DFT results

Compound & Case & Method & Remark & Result \\
\hline
a-InGaZnO4 (cooling rate 3 K/ps) & O atom (bonded to 2 Ga and 1 Zn; 2.92 Å from the defect) at an O vacancy holding two H (charge +2; as one H on metal and a hydroxyl; the missing O was bonded to 2 In, 1 Ga and 1 Zn; nearest metals Ga at 1.9 Å, Zn at 2.1 Å, In at 2.3 Å, In at 2.5 Å and Zn at 3.3 Å) & r²SCAN & not checked against measurements; a learned potential made the glass; without the cell's charged background, about 0.2 eV higher per unit of positive charge; with the core hole its sign may differ & initial-state chemical shift of the O 1s binding energy from its mean in the defect-free film 0.34 eV; initial-state O 1s core-level binding energy shift relative to the same atom in the defect-free structure 0.07 eV \\
amorphous SiO2 with 4.1 OH per 100 Å² of surface & reaction O-H* + HfCp(NMe2)3 → O-Hf(C5H5)(NMe2)2* + HNMe2 (HfCp(NMe2)3 = (cyclopentadienyl)tris(dimethylamido)hafnium) at a full inhibitor layer of acetic acid (bound by AcOH + OH* → C2H3O2* + H2O; 3.4 per nm²), 1.45 nm² cell, gas at 10 Pa & transition-state theory on r2SCAN+rVV10 & not checked against measurements; an unconfirmed saddle; one patch of a glass that a learned potential made; the slab has a lower form; with estimated vibrations & Arrhenius activation energy of the surface reaction starting from the adsorbed state at 250 °C 0.65 eV; base-10 logarithm of the Arrhenius A factor for reaction from the adsorbed precursor state in s⁻¹ at 250 °C 10.2; log10[k(250 °C)/s⁻¹] for the adsorbed precursor state reacting 3.9; log10 of the back-reaction rate constant in s⁻¹ at 250 °C 12.0; log10 of the reactive uptake coefficient at 250 °C -8.6 \\